First-principles data

| Crystal | Symmetry | Functional | Volume [A^3/atom] |
|---|---|---|---|
| La$_{5}$TlSe$_{4}$ | #87 | PET-OMat-S (machine-learned potential) | 29.9 |